{"formula": "clean W(110) dosed with 14.2 F atoms per nm²", "case": "one impact of a neutral 15 eV Ar atom, incident along the surface normal, path 1.68 Å from F at 1.6 Å above the top and 1.37 Å from F at 1.3 Å above the top, substrate at 0 K, depths relative to the highest host atom, positive downward", "xc": "r²SCAN molecular dynamics", "remark": "one trajectory, not a mean", "kinetic energy of the projectile at t = 1.3 fs [eV]": 15.01, "kinetic energy of the projectile at t = 8.9 fs [eV]": 14.86, "kinetic energy of the projectile at t = 16.6 fs [eV]": 13.76, "kinetic energy of the projectile at t = 26.2 fs [eV]": 8.69, "kinetic energy of the projectile at t = 40.2 fs [eV]": 2.69, "kinetic energy of the projectile at t = 57.2 fs [eV]": 0.23}
{"formula": "hydroxylated α-Al₂O₃(11̄02) with terminal and bridging OH densities of 4.1 and 4.1 nm⁻² respectively", "case": "ordered monolayer of the silanetriol C8H20O3Si (O-H* + R-Si(OH)3 → O-Si(OH)2R* + H2O, R = octyl), areal density 4.11 nm⁻², 1-molecule supercell", "xc": "BEEF-vdW on rev-vdW-DF2 geometries", "remark": "this kind of calculation missed its lab check; such changes were mostly too negative; the silanes aren't cross-linked; protons moved, so the layer isn't quite the equation's product", "WF shift vs. uncoated substrate (flat-band vacuum-level step) [eV]": 0.96}
{"formula": "amorphous In-Ga-Zn oxide (In:Ga:Zn = 3:2:1)", "case": "In atom (bonded to 5 O; to 6 O without the defect; 2.39 Å from the defect) at an O vacancy with one H 2.3 Å away (charge -1; as H on metal; the missing O was bonded to 2 In and 2 Ga; the metals nearest to the vacant site are In at 1.8 Å, Ga at 2.2 Å, In at 2.4 Å, Ga at 2.4 Å and In at 2.8 Å)", "xc": "r²SCAN", "remark": "such values missed their lab check, which had only other elements; a learned potential made the glass; metals trap two of the electrons, and in HSE06 such forms are almost never as stable as charge +1", "nuclear quadrupole interaction constant C_Q(¹¹⁵In) [MHz]": 155, "electric-field-gradient (EFG) asymmetry η": 0.34}
{"formula": "the aqueous cleavage of the Si-Ge bond of Si(GeH3)(OH)2-GeH3 (a cluster model of SiGe) by OH⁻", "case": "6 further explicit waters, etchant at 1 mol/L, associative path", "xc": "ωB97M-V/SMD//B3LYP-D4", "remark": "this method missed its lab check", "relative free energy of the product complex (PC) at 25 °C, with the sum of the isolated reactants set to zero [kJ mol⁻¹]": -114.9}
{"formula": "amorphous ternary oxide containing gallium and zinc in a mole ratio of 1 to 1", "case": "O atom (neighbours Ga at 1.87 Å (which has 4 O), Ga at 1.88 Å (4 O), Ga at 2.03 Å (3 O); 2.61 Å from the defect) at an O vacancy holding one H (charge -1; as H on metal; the missing O was bonded to 2 Ga and 1 Zn; nearest metals Ga at 1.7 Å, Ga at 2.0 Å, Zn at 2.2 Å, Ga at 3.6 Å and Ga at 3.6 Å)", "xc": "HSE06 on r²SCAN geometries", "remark": "such values missed their lab check; a learned potential made the glass; metals trap two of the electrons", "¹⁷O NMR quadrupolar coupling parameter C_Q [MHz]": 5.39, "electric-field-gradient (EFG) asymmetry η": 0.29}
{"formula": "β-Si3N4(0001) with 6.0 NH2 and 6.0 NH per nm²", "case": "band of the antisymmetric deformation of CH3 bonded to N (mixed with the antisymmetric deformation of CH3 bonded to C; 2 modes per cell) at the reacting site after the step N-Hf(NH2)(NEtMe)2* + NH3 → N-Hf(NH2)2(NEtMe)* + HNEtMe (earlier: Hf(NEtMe)4 binds at N-H and loses NEtMe as HNEtMe, then NH3 replaces the grafted group's NEtMe with NH2, releasing HNEtMe), 1.5 nm² cell", "xc": "rev-vdW-DF2", "remark": "such values missed their lab check in r2SCAN+rVV10; the product may have lower forms", "intensity-weighted band centre (harmonic) [cm^-1]": 1439}
{"formula": "Ru(0001) with no preadsorbed species", "case": "band of the bend of CH bonded to two C and Ru (the 6th highest in wavenumber of 7 such; 3 modes per cell) at the reacting site after the step C5H5* → C5H4* + H* (earlier: Cp is adsorbed alone), simulation cell of 1.0 nm²", "xc": "GGA-PBEsol", "remark": "such values missed their lab check in r2SCAN+rVV10; the product may have lower forms", "intensity-weighted band centre (harmonic) [cm^-1]": 737}
{"formula": "gaseous AlMe2(nPr)", "case": "name: dimethyl(propyl)aluminium", "xc": "binary-encounter-Bethe (BEB) theory on Hartree-Fock orbitals with an ωB97M-V threshold", "remark": "this method missed its lab check", "maximum total electron-impact ionization cross section [Å²]": 17.4}
{"formula": "amorphous In-Ga-Zn oxide (In:Ga:Zn = 2:1:3)", "case": "O atom (neighbours Zn at 1.91 Å (which has 4 O), Zn at 1.93 Å (4 O), Zn at 1.96 Å (4 O); 3.11 Å from the defect) at an O vacancy (charge +2; the missing O was bonded to 2 In and 2 Zn; nearest metals Zn at 1.8 Å, In at 2.6 Å, Zn at 2.6 Å, In at 2.7 Å and In at 3.4 Å)", "xc": "r²SCAN", "remark": "not checked against measurements; a learned potential made the glass; includes a lasting rearrangement of the glass; without the cell's charged background, about 0.2 eV higher per unit of positive charge; with the core hole its sign may differ", "initial-state chemical shift of the O 1s binding energy from its mean in the defect-free film [eV]": -0.58, "initial-state O 1s core-level binding energy shift relative to the same atom in the defect-free structure [eV]": -0.63}
{"formula": "Si–H cleavage of SiH₂(OH)-H by F⁻ (in water)", "case": "with 3 extra explicit water molecules and 1 M etchant, via an associative route", "xc": "ωB97M-V/SMD//B3LYP-D4", "remark": "this method missed its lab check", "electronic energy of the entrance-channel complex relative to the separated-reactant asymptote [kJ mol⁻¹]": -40.9, "electronic energy ΔE of the first TS (formation of the silicon-fluorine bond) with the isolated reactants as zero [kJ mol⁻¹]": -27.6, "electronic energy of INT1 (adduct) relative to the isolated reactants [kJ mol⁻¹]": -35.1, "electronic energy change from the isolated reactants to the second intermediate (bond cleaved, center bearing a new group) [kJ mol⁻¹]": 28.2, "electronic energy of the hydrogen-transfer transition state (TS3) referenced to the infinitely separated reactants [kJ mol⁻¹]": 37.6, "electronic energy of the exit-channel complex relative to the separated-reactant asymptote [kJ mol⁻¹]": -85.8}
{"formula": "polar orthorhombic (Pca21) HfO₂ with La on 6.25% of the cation sites and W on 3.12% of the cation sites", "case": "relaxed lattice parameters and positions (zero stress), one Hf₂₉La₂WO₆₄ SQS, no configurational averaging", "xc": "LDA", "remark": "not checked against measurements", "one third of the trace of the optical dielectric tensor": 5.25}
{"formula": "bare Rh(111)", "case": "ordered monolayer of the phosphonic acid C12H11O3P (R-PO(OH)2 → RPO3H* + ½ H2, R = biphenyl-4-yl), 3.22 molecules per nm², 1 per cell", "xc": "r²SCAN+rVV10 on rev-vdW-DF2 geometries", "remark": "not checked against measurements", "per-molecule reaction energy ΔEr (from the uncoated surface and gaseous reactant, ΔEr < 0 favorable) [eV]": -2.34, "substrate work function before coating [eV]": 5.25}
{"formula": "an extra Co atom in amorphous In2O3", "case": "charge +3, mean over cells' lowest sites", "xc": "r²SCAN", "remark": "a learned potential made the glass", "net atomic charge of Co from Bader analysis [e]": 1.44, "net spin magnetization [μB]": 2}
{"formula": "wurtzite AlN", "case": "Co_Al, charge 0, spin 2, about Cs symmetry, nucleus: Al with 4 N at 1.88 to 1.90 Å, 3.12 Å from the atom with the most spin, mean of 2 alike", "xc": "PBEsol on HSE06 geometries", "remark": "not a gapped ground state in this method; the isotropic part lacks core polarization", "isotropic hyperfine parameter a for ²⁷Al [MHz]": 2.89, "²⁷Al dipolar hyperfine coupling b (A∥ = a_iso + 2b) [MHz]": 0.74}
{"formula": "gaseous c-C5F10", "case": "name: decafluorocyclopentane", "xc": "binary-encounter-Bethe (BEB) theory on G0W0 levels//ωB97X-D3(BJ)", "remark": "not checked against measurements", "15 eV total electron ionisation (EI) cross-section [Å²]": 0.135, "20 eV total electron ionisation (EI) cross-section [Å²]": 1.70, "30 eV total electron ionisation (EI) cross-section [Å²]": 7.00, "50 eV total electron ionisation (EI) cross-section [Å²]": 13.6, "70 eV total electron ionisation (EI) cross-section [Å²]": 16.5, "100 eV total electron ionisation (EI) cross-section [Å²]": 18.1}
{"formula": "SiMe3(OH) adsorbed on bare monoclinic HfO2(-111)", "case": "coverage 0.76 per nm², reacted: split into SiC3H9O (on Hf) and H (on O), 1 O-H bond opened", "xc": "ωB97M-V//r²SCAN+rVV10", "remark": "not checked against measurements; other products may be lower", "reactive adsorption energy from the gas (negative if exothermic) [eV]": -2.37}
{"formula": "c-boron nitride", "case": "copper-for-boron substitution, net charge +1, spin state S = 3/2, defect symmetry ~Td", "xc": "PBEsol on HSE06 geometries", "combined contribution of all boron atoms to the net spin magnetisation [electrons]": 0.11, "combined contribution of all copper atoms to the net spin magnetisation [electrons]": 0.78, "combined contribution of all nitrogen atoms to the net spin magnetisation [electrons]": 2.11}
{"formula": "OsSi", "sg": "Pm-3m", "case": "free-standing 1.18 nm diameter [110] nanowire, 36 atoms per repeat, as Os18Si18, 300 K, current along the wire, by projection on atomic spheres", "xc": "r²SCAN", "remark": "magnetic here, unlike the bulk, perhaps spuriously; functionals differ widely on its moments; its moments gain little, and may vanish with more k-points", "G_undercoordinated/G_total (ballistic) [%]": 84.0}
{"formula": "C₂H₄* → 2 CH₂* on Hf/N-terminated HfN(100)", "xc": "optB88-vdW//rev-vdW-DF2", "remark": "the same calculation in rev-vdW-DF2 missed its lab check", "Ea from the adsorbed reactant [eV]": 1.57, "TS energy vs. gas-phase reactant [eV]": 0.43}
{"formula": "one P atom on free-standing pristine monolayer 1H-WS2", "xc": "transition-state theory on RPBE-D3(0) on r²SCAN+rVV10 geometries", "remark": "not checked against measurements; the atom probably desorbs more easily than it passes; rough, by a factor of ten or more; no tunnelling", "log10 of the rate constant in s⁻¹ for crossing the barrier through the sheet from the landing site at 25 °C": -58.7, "log10 of the rate constant in s⁻¹ for crossing the barrier through the sheet from the landing site at 400 °C": -19.6}
{"formula": "beta-Ga₂O₃", "case": "Zn_Ga-C_O associate, charge 0, at a 3-fold site of O and a 4-fold site of Ga, C1 symmetry, atom: the defect's C, with 1 O, 2 Ga and 1 Zn as neighbours", "xc": "r²SCAN", "highest local vibrational mode (LVM) frequency with only this atom allowed to move [cm^-1]": 730, "second-highest vibrational wavenumber from the single-atom partial Hessian (all other atoms frozen) [cm^-1]": 710, "lowest vibrational wavenumber from the single-atom partial Hessian (all other atoms frozen) [cm^-1]": 534}
{"formula": "monoclinic ZrO₂", "sg": "P2₁/c, no. 14", "case": "manganese interstitial migration, path: the lowest for long-range travel along one line, charge +2", "xc": "r²SCAN", "remark": "a change of spin could lower the barrier; a rival form or path lies close; the supercell may bias an open shell's anisotropy; not checked against measurements", "lowest principal value of the elastic dipole difference, saddle point minus orientation-averaged ground state (positive = expansive) [eV]": 2.2, "second-largest eigenvalue of the migration dipole tensor P_sad − ⟨Pgs⟩, ground state averaged over its orientations, positive sign for dilation [eV]": 4.9, "largest principal value of the saddle-point elastic dipole tensor relative to the orientationally averaged ground-state dipole tensor (positive for lattice expansion) [eV]": 11.5}
{"formula": "HfZrO4", "sg": "Pc", "case": "W on Hf's site, polar orthorhombic phase, Hf and Zr in alternate (001) planes, charge +1, spin 1/2, about C1 symmetry, nucleus: Zr with 7 O at 2.02 to 2.27 Å, 3.42 Å from the atom with the most spin", "xc": "PBEsol on HSE06 geometries", "remark": "hardly checked against measurements for such a metal; the isotropic part is numerically unsure by about 3 MHz; the isotropic part lacks core polarization", "isotropic hyperfine parameter a for zirconium-91 [MHz]": -7.25}
{"formula": "formation of Mo(CO)₄* and NH₃* from Mo(NH₃)(CO)₄* on the Mo/N-terminated (001) facet of β-phase Mo₂N", "xc": "rev-vdW-DF2", "remark": "this method puts whole depositions too far uphill; a bond is so stretched that an adsorbate may be little more than its pieces; a ligand is bound by another atom than usual; the program warned about an electronic state", "ΔE of reaction with adsorbates at infinite separation [eV]": 0.09}
{"formula": "H_i near Al₂O₃/In-terminated InAs(001)", "case": "2.0 Å into the InAs from interface 2, the lower cation-terminated (001) face of InAs against Al2O3, bonded to 1 As at charge +1, bonded to 1 In at charge -1, Fermi level at the VBM of InAs, against H2 molecules", "xc": "r²SCAN", "remark": "one site in one model; not checked against measurements", "formation energy, charge state 0 [eV]": 1.05, "formation energy, charge state -1 [eV]": 1.52}
{"formula": "clean (0001)-oriented cobalt surface", "case": "recoil ejection of Co from the surface, one run with a 7.9 eV kick on the outermost Co, bonded to the surface by 9 Co-Co bonds, 25° from the outward normal at a random open azimuth, 0.63 nm² surface cell at 0 K", "xc": "r²SCAN molecular dynamics", "magnetisation integrated within the Co's atomic spheres at t = 104.24 fs [μB]": 2.51, "magnetisation integrated within the Co's atomic spheres at t = 131.43 fs [μB]": 2.55, "magnetisation integrated within the Co's atomic spheres at t = 169.38 fs [μB]": 2.52}
{"formula": "hexagonal La₂O₃", "sg": "P3̄m1, no. 164", "case": "Ni_La, spin-polarized, total moment 2 μB at charge state -1 and 1 μB at charge state -2, not the lowest-energy structure but a metastable one at charge state -1", "xc": "r²SCAN", "remark": "it has rearranged away from the named sites; this method missed its lab check", "(−/2−) level relative to the valence band maximum [eV]": 2.51, "(−/2−) level's depth below the conduction band minimum [eV]": 1.72}
{"formula": "the gas-phase protolysis CuI + (CH3)3CNH2 → Cu((CH3)3CNH) + HI", "xc": "PW6B95-D3(BJ)//ωB97X-D3(BJ)", "remark": "the same calculation in ωB97M-V missed its lab check on transition metals' reaction enthalpies", "enthalpy of reaction at 298 K [kJ mol⁻¹]": 181.2}
{"formula": "diamond (C)", "case": "O_C-Ge_C associate, charge +1, spin 1/2, about Cs symmetry, nucleus: C with 4 C at 1.53 to 1.55 Å, 2.33 Å from the atom with the most spin", "xc": "r²SCAN on HSE06 geometries", "spin density integrated over the atom's Voronoi cell [electrons]": 0.030}
{"formula": "gaseous SiOBr2", "case": "name: dibromooxosilicon", "xc": "binary-encounter-Bethe (BEB) theory on G0W0 levels//ωB97X-D3(BJ)", "remark": "not checked against measurements", "100 eV total electron ionisation (EI) cross-section [Å²]": 11.6, "200 eV total electron ionisation (EI) cross-section [Å²]": 8.97, "500 eV total electron ionisation (EI) cross-section [Å²]": 5.16, "1000 eV total electron ionisation (EI) cross-section [Å²]": 3.10}
{"formula": "normal Hf–O bond near the HfO₂/GaN interface on the (0001) face", "case": "1.4 Å into the amorphous HfO2 from interface 1, the Ga face, (0001), of GaN against HfO2, total charge 0, reaction: among the atoms of Hf-O + H2, a step that breaks H-H and forms O-H, Hf-H and Hf-H", "xc": "HISS", "remark": "one path at one site in one model; a more direct path may be much lower; not checked against measurements", "Ea (forward) [eV]": 1.02, "ETS − EFS [eV]": 1.09}
{"formula": "amorphous 2:3:1 indium-gallium-zinc oxide", "case": "O atom (bonded to 2 Ga and 1 Zn; 3.32 Å from the defect) at an O vacancy with one H 2.0 Å away (charge -1; as H on metal; the missing O was bonded to 1 In and 2 Ga; the metals nearest to the vacant site are In at 1.5 Å, Ga at 2.0 Å, Ga at 2.6 Å, Zn at 3.3 Å and Ga at 3.4 Å)", "xc": "r²SCAN", "remark": "such values missed their lab check; a learned potential made the glass; it may ionize in a larger cell; metals trap two of the electrons, and in HSE06 such forms are almost never as stable as charge +1", "¹⁷O NMR quadrupolar coupling parameter C_Q [MHz]": 5.41, "electric-field-gradient (EFG) asymmetry η": 0.44}